Compound & Symmetry & System & Theory & Remark & Result \\
\hline
At & Cmce & - & HSE06+D3 & - & calculated E$_{gap}$ 1.36 eV \\
Pt$_{13}$Ag$_3$ & Amm2 & gold replacing silver (next to 1 Ag and 11 Pt), 1 in 6 & r2SCAN & - & unit-cell parameter a 7.909 Å; b 7.966 Å; lattice constant c 7.912 Å; average bond length at the dopant site (12 nearest neighbors) 2.821 Å; relative change in volume per atom 0.117 % \\
UIr$_2$Si$_2$ (100) surface & P4/nmm & 8.1 Å film & MACE-MPA-0 (machine-learned potential) & not the ground state & E$_{surf}$ 1.80 J/m2 \\
SrPdAuAs$_2$ & - & (100) film, about 9 Å thick (on the ordered crystal's own axes), with Cu for the outermost Au & HSE06 & - & near-Fermi-level density of states (DOS, window half-width ≈ 0.2 eV) 0.289 states/eV per atom \\
Y$_3$AlN (110) surface & Cmcm & 6.8 Å film & r2SCAN+SOC & - & electron work function 2.54 eV \\
Cs$_3$BP$_2$ (110) surface & C2/c & 6.6 Å film & HSE06 & - & ionisation energy 2.59 eV \\
V$_7$Co (100) surface & I4/mmm & 8.2 Å film & HSE06 & - & near-Fermi-level density of states (DOS, window half-width ≈ 0.2 eV) 0.660 states/eV per atom \\
Co$_2$Pt & - & (001) film, about 11 Å thick, with Fe for the outermost Co & HSE06 & - & calculated E$_{gap}$ 0.00 eV \\
PdAs$_2$O$_6$ (11-20) surface & P-31m & 4.9 Å film & r2SCAN & - & ionisation energy 7.64 eV \\
Ba$_2$Ag$_4$SnGe$_3$ & P-4m2 & neutral tin vacancy, 40-atom cell & r2SCAN & - & average outward relaxation of the first-neighbor shell around the defect -0.068 Å; max. displacement of host atoms 0.086 Å \\
ordered Cd$_{0.5}$Zn$_{0.5}$S (100) surface & Pmn2$_1$ & 5.9 Å film & PET-OMat-S+D3(BJ) (machine-learned potential) & - & E$_{surf}$ 0.56 J/m2 \\
Co$_3$Cu & - & (11-20) film, about 7 Å thick ({110} on the underlying cubic axes), with Pt for the outermost Cu & HSE06 & - & electron work function 4.61 eV \\
Zn$_2$Si$_2$PAs$_3$ & C2 & tellurium replacing phosphorus, 1 in 4 & r2SCAN & - & substitutional energy 1.80 eV \\
Fe$_3$S & I-4 & - & HSE06 & doubtful: it includes the strain energy of another functional's geometry & E$_f$ 0.06 eV/atom \\
Cs$_2$Tl$_3$I$_4$Br & C2/m & - & PET-MAD-S 1.6+D3(BJ) (machine-learned potential) & - & compression modulus 13 GPa \\
Nb5IrRh4 & P4/mmm & (110) surface, 8.0 Å film & r2SCAN & - & mean nearest-neighbor separation 2.671 Å; extent of the slab's atomic coordinates along the surface normal 6.011 Å; minimum distance between any two atoms 2.610 Å \\
Mg$_3$Y$_3$PdCuGa & P3 & neutral nitrogen at an interstitial site, 27-atom cell, from the pure elements & HSE06 & doubtful: it includes the strain energy of another functional's geometry & formation enthalpy -1.77 eV \\
Ta2WMn & P4/mmm & (110) surface, 4.4 Å film & WC & - & near-Fermi-level density of states (DOS, window half-width ≈ 0.2 eV) 1.368 states/eV per atom; degree of spin polarisation around E$_F$ -18.43 %; highest spin moment of any atom 1.453 μ_B \\
Rb4GaI5 & I4 & (100) surface, 11.2 Å film & WC & - & conduction band minimum below the vacuum level 1.52 eV \\
TiTaW & P3m1 & Hf substituting for Ta, 1 in 9 & MACE-MPA-0 (machine-learned potential) & - & substitutional energy 0.47 eV \\
Si6Ge5Sn & P-4m2 & neutral Sn-on-Ge antisite (site 1 of 3), 24-atom cell, from the pure elements & PBEsol & - & formation enthalpy 0.42 eV \\
thortveitite-type In$_2$Ge$_2$O$_7$ & C2/m & carbon replacing oxygen (site 2 of 3), 14.3% C & HSE06 & - & unit-cell parameter a 6.926 Å; b 9.481 Å; lattice constant c 4.727 Å; mean distance between the dopant and the closest atom 1.517 Å; relative change in volume per atom 6.993 % \\
Sn$_2$HgO$_2$Cl$_2$ & C2/m & - & PBEsol & - & atomic volume 21.2 Å³ per atom \\
CoPt$_2$Al & P4/mmm & - & PBEsol & - & near-Fermi-level density of states (DOS, window half-width ≈ 0.4 eV) 1.052 states/eV per atom; degree of spin polarisation around E$_F$ -56.77 %; highest spin moment of any atom 1.525 μ_B \\
Zr$_2$Ti$_3$Ir & R-3m & hafnium replacing zirconium, 1 in 8 & r2SCAN & - & unit-cell parameter a 5.583 Å; lattice constant c 12.19 Å; average bond length at the dopant site (16 nearest neighbors) 3.184 Å; relative change in volume per atom -0.238 % \\
Zr5Sc3Fe2Co6 & C2 & - & MACE-MPA-0 (machine-learned potential) & - & compression modulus 124 GPa \\
YSc$_2$N$_3$ (100) surface & P4/nmm & 9.8 Å film & MS-PBEl & - & conduction band minimum below the vacuum level 2.12 eV \\
Sn$_2$ZnO$_3$ & Pmmn & sheet, 1 layer & LDA & - & ionisation energy 5.60 eV \\
VSn2O6 & C2/m & - & MACE-MPA-0 (machine-learned potential) & - & arithmetic mean of the Voigt and Reuss shear moduli 55.45 GPa; Young's modulus E in the Hill approximation 145.7 GPa; highest Gamma-point phonon wavenumber of the calculated cell 689.7 cm⁻¹; E$_{mix}$ (ref. SnO$_2$ and VO$_2$, both C2/m) 15.50 meV per atom; ν$_{VRH}$ 0.314; longitudinal acoustic velocity (polycrystalline average) 5.964 km/s \\
Au$_2$Zn$_2$In (100) surface & I4/mmm & 9.2 Å film & optB88-vdW & - & near-Fermi-level density of states (DOS, window half-width ≈ 0.2 eV) 0.360 states/eV per atom \\
Ga5PAs2Sb2 & I-4m2 & (100) surface, 8.2 Å film & SOGGA & doubtful: it includes the strain energy of another functional's geometry & E$_{surf}$ 0.63 J/m2 \\
NaCdVO$_4$ & Cmcm & sulfur replacing oxygen (2-fold site), 1 in 16 & r2SCAN & - & substitutional energy 2.43 eV \\